MnPtTe2 (space group #44), +3.6% equibiaxial strain in (001)
functional: PET-OMat-S (machine-learned potential)
total energy per atom referenced to zero strain: 13.37 meV per atom
direction-averaged in-plane stress σ_ip (positive for tension): 2.479 GPa